compound & symmetry & method & result \\
\hline
NaVCl3 & C2/c & r2SCAN+U & total magnetic moment per atom 0.00 μB per atom \\
V6IrSi & Pm-3, cubic & DFT-r2SCAN & lightness in the CIE L*a*b* color space 84; a* 0.00; CIE 1976 b* coordinate 1; CIE 1976 a,b chroma 2 \\
Ba2MnGaTe5 & Cmc2_1, orthorhombic & r2SCAN+rVV10 & magnetisation μ0M 0.15 T; spin polarisation at the Fermi level 93 % \\
YSc2Ag & Immm & DFT-r2SCAN & total magnetic moment per atom 0.00 μB per atom \\